Computed values

GePb4C4Sn (Imm2) was studied in MACE-MPA-0 (machine-learned potential), where its lowest optical phonon frequency at Γ (imaginary shown as negative) equals 27.09 cm^-1.
Within MACE-MPA-0 (machine-learned potential), La2ScInO6 (P4/mmm) is found to have a lowest optical phonon frequency at Γ (imaginary shown as negative) of -260.4 cm^-1.
Within SevenNet-0 (machine-learned potential), alpha-tantalum hemicarbide (+2% biaxial strain in the (0001) plane, other dimensions held) is found to have a lowest optical phonon frequency at Γ (imaginary shown as negative) of 117.7 cm^-1.
Within MACE-MPA-0 (machine-learned potential), FeLaPS (P4/nmm) is found to have a lowest optical phonon frequency at Γ (imaginary shown as negative) of 86.37 cm^-1.
Within DFT-LDA, Ga₄SSe₂Te (R3m) is found to have a lowest optical phonon frequency at Γ (imaginary shown as negative) of 20.71 cm^-1.
Within MACE-MPA-0 (machine-learned potential), HfMgO₆SiZn (R3) is found to have a lowest optical phonon frequency at Γ (imaginary shown as negative) of 130.1 cm^-1.
CuIrTi₂ (P2₁/m) was studied in DFT-LDA, where its lowest optical phonon frequency at Γ (imaginary shown as negative) equals 73.87 cm^-1.
Within EAM (force field), FeNiPt (Imm2) is found to have a lowest optical phonon frequency at Γ (imaginary shown as negative) of 110.1 cm^-1.
Ge₅Si (Imm2) was studied in GFN1-xTB (tight binding), where its lowest optical phonon frequency at Γ (imaginary shown as negative) equals 65.80 cm^-1.
Within DFT (r2SCAN), YSc2N3 (P-3m1) (-1% uniaxial strain along [0001]) is found to have a lowest optical phonon frequency at Γ (imaginary shown as negative) of 152.3 cm^-1.
Within DFT (PBE), In₂O₆SiZn (P-6m2) is found to have a lowest optical phonon frequency at Γ (imaginary shown as negative) of 64.63 cm^-1.
rutile titanium dioxide (P4₂/mnm) was studied in DFT (r2SCAN), where its lowest optical phonon frequency at Γ (imaginary shown as negative) equals 76.93 cm^-1.
O₂PbSn (P4/nmm) (+0.8% biaxial strain in the (001) plane) was studied in PET-OMAD-S+D3(BJ) (machine-learned potential), where its lowest optical phonon frequency at Γ (imaginary shown as negative) equals 42.94 cm^-1.
PbCdSSe (Pmm2) was studied in DFT (PBEsol), where its lowest optical phonon frequency at Γ (imaginary shown as negative) equals 29.63 cm^-1.
Within SevenNet-0+D3(BJ) (machine-learned potential), In2SeS (P-6m2) is found to have a lowest optical phonon frequency at Γ (imaginary shown as negative) of 18.45 cm^-1.
Within MACE-MPA-0 (machine-learned potential), AuBi₂PdSn₆ (C2) is found to have a lowest optical phonon frequency at Γ (imaginary shown as negative) of 28.67 cm^-1.